DFT results

compound; symmetry; case; method; remark; result
Co3PtNi2; P2/m; -; r2SCAN+rVV10; -; "electronic density of states near the Fermi level (within about 0.2 eV) 0.729 states/eV per atom; electron spin polarization in an energy window around E_F -60.88 %; maximum local spin moment 2.050 Bohr magnetons"
RuIr3; Pm-3m; -; MS-B86bl; -; electronic density of states near the Fermi level (within about 0.2 eV) 0.897 states/eV per atom
Zr2BAs; Cmcm; -; SCAN+rVV10; -; electronic density of states near the Fermi level (within about 0.2 eV) 0.367 states/eV per atom
In2Ga2NAs3; P3m1; -; SCAN; -; electronic density of states near the Fermi level (within about 0.2 eV) 0.127 states/eV per atom
indium bismuthide; P4/nmm; (110) biaxial strain, ε = +0.8%; WC; doubtful: the k-mesh, or the interpolation on it, may be too coarse; "electronic density of states near the Fermi level (within about 0.2 eV) 0.266 states/eV per atom; mean Fermi velocity ⟨v_F⟩ 5.876 10⁵ m/s"
PdNi2Cu2In; P3m1; -; WC; -; electronic density of states near the Fermi level (within about 0.2 eV) 0.592 states/eV per atom
HfNiSi3; P2/m; (100) biaxial strain, ε = +1.6%; DFT-LDA; -; electronic density of states near the Fermi level (within about 0.2 eV) 0.205 states/eV per atom
Mo3Co2NiSi3; P3m1; -; mBEEF; -; electronic density of states near the Fermi level (within about 0.2 eV) 0.556 states/eV per atom
Cd2HgTe3; I4/mmm; -; r2SCAN meta-GGA; -; electronic density of states near the Fermi level (within about 0.2 eV) 0.446 states/eV per atom
Au6Al; R-3; under 5 GPa pressure; DFT (PBEsol); -; electronic density of states near the Fermi level (within about 0.2 eV) 0.311 states/eV per atom
Pu2Co; P-62m; (0001) biaxial strain, ε = +1.2%; r2SCAN meta-GGA; doubtful: it relaxed to a cell whose proportions differ from the given one's by over 8%; "electronic density of states near the Fermi level (within about 0.2 eV) 2.304 states/eV per atom; electron spin polarization in an energy window around E_F 67.30 %; maximum local spin moment 4.965 Bohr magnetons; strain-induced change in total energy 0.969 meV per atom; mean in-plane stress σ_∥ (positive = tensile) 0.420 GPa"
Ca3Au2AgIn3; P-62m; -; SG4; doubtful; electronic density of states near the Fermi level (within about 0.2 eV) 0.526 states/eV per atom
Sr4In5La; P4/mmm; -; DFT (PBEsol); -; electronic density of states near the Fermi level (within about 0.2 eV) 0.599 states/eV per atom
1T-palladium ditelluride; -; -; AM05; -; "electronic density of states near the Fermi level (within about 0.2 eV) 0.506 states/eV per atom; mean Fermi velocity ⟨v_F⟩ 6.338 10⁵ m/s"
Co3Ni; Pm-3m; under 8 GPa pressure; vdW-DF-cx; -; "electronic density of states near the Fermi level (within about 0.2 eV) 1.067 states/eV per atom; mean Fermi velocity ⟨v_F⟩ 2.926 10⁵ m/s; electron spin polarization in an energy window around E_F -69.66 %; maximum local spin moment 1.577 Bohr magnetons"
Hf4CdGaN2; P-6m2; -; HSE06 hybrid DFT; -; electronic density of states near the Fermi level (within about 0.2 eV) 0.262 states/eV per atom
PdHg6; R-3m; on the lattice of PdAu6; MS-PBEl; -; electronic density of states near the Fermi level (within about 0.2 eV) 0.349 states/eV per atom
Sc4Ir3; R-3m; ε_[11-20] = +0.5%, uniaxial; HSE06 hybrid DFT; -; "electronic density of states near the Fermi level (within about 0.2 eV) 0.549 states/eV per atom; strain-induced change in total energy 0.179 meV per atom; uniaxial stress (+ tensile, − compressive) 0.585 GPa"
Ti2CoAl5; P4/mmm; under 4.5 GPa pressure; LDA+SOC; -; "electronic density of states near the Fermi level (within about 0.2 eV) 0.673 states/eV per atom; maximum local spin moment 0.226 Bohr magnetons; largest orbital moment magnitude on any atom 0.016 Bohr magnetons"
TiNb2TaC4; P2/m; [100]–[010] shear strain: +3.6%; r2SCAN meta-GGA; -; "electronic density of states near the Fermi level (within about 0.2 eV) 0.326 states/eV per atom; strain-induced change in total energy 9.405 meV per atom; shear stress σ_s 7.756 GPa"
PtAu5; P-62m; ε_[1-100] = -3%, uniaxial; DFT-LDA; -; electronic density of states near the Fermi level (within about 0.2 eV) 0.334 states/eV per atom
Nb5Mo; P-3m1; -; WC; -; electronic density of states near the Fermi level (within about 0.2 eV) 1.255 states/eV per atom
UCoAl; P-62m; (0001) biaxial strain, ε = +2.25%; rMS-RPBEl; -; "electronic density of states near the Fermi level (within about 0.2 eV) 1.387 states/eV per atom; electron spin polarization in an energy window around E_F 53.65 %; maximum local spin moment 1.362 Bohr magnetons"
AuAgBr5; C2/m; (100) biaxial strain, ε = +1.6%; r2SCAN+D3(BJ); -; "electronic density of states near the Fermi level (within about 0.2 eV) 0.374 states/eV per atom; strain-induced change in total energy 2.796 meV per atom; mean in-plane stress σ_∥ (positive = tensile) 0.840 GPa"
In3BN2P2; P3m1; biaxially strained by -3.6% in the (0001) plane, cell otherwise fixed; DFT-LDA; -; electronic density of states near the Fermi level (within about 0.2 eV) 0.119 states/eV per atom
Ti3Mo4; I4/mmm; -; r2SCAN meta-GGA; -; "electronic density of states near the Fermi level (within about 0.2 eV) 0.995 states/eV per atom; G_VRH 80.04 GPa; Hill-averaged Young's modulus 209.2 GPa; elastic stiffness constant C11 359.6 GPa; elastic stiffness constant C12 100.0 GPa; elastic stiffness constant C13 112.3 GPa"
Rb2KHg3Bi2; R-3m; lattice fixed to that of Rb2KAu3Bi2; DFT (PBEsol); -; electronic density of states near the Fermi level (within about 0.2 eV) 0.750 states/eV per atom
Zr2AgGa3; R-3m; -; DFT (PBEsol); -; electronic density of states near the Fermi level (within about 0.2 eV) 0.552 states/eV per atom
SrIr2O6; P-31m; ε_[0001] = +2.25%, uniaxial; r2SCAN meta-GGA; -; "electronic density of states near the Fermi level (within about 0.2 eV) 0.565 states/eV per atom; electron spin polarization in an energy window around E_F 44.89 %; maximum local spin moment 0.600 Bohr magnetons; strain-induced change in total energy 1.377 meV per atom; uniaxial stress (+ tensile, − compressive) 1.568 GPa"
CoAg; R-3m; at 6 GPa; DFT (PBEsol); -; "electronic density of states near the Fermi level (within about 0.2 eV) 1.128 states/eV per atom; mean Fermi velocity ⟨v_F⟩ 3.209 10⁵ m/s; electron spin polarization in an energy window around E_F -74.34 %; maximum local spin moment 1.707 Bohr magnetons; orbital moment of the most magnetic element 0.087 Bohr magnetons"
NbCo4Ti5; P4/mmm; at 9 GPa; OFR2; -; "electronic density of states near the Fermi level (within about 0.2 eV) 0.743 states/eV per atom; electron spin polarization in an energy window around E_F 35.95 %; maximum local spin moment 1.045 Bohr magnetons"
YCu2AlGa; I4mm; under 10 GPa pressure; vdW-DF2; -; electronic density of states near the Fermi level (within about 0.2 eV) 0.518 states/eV per atom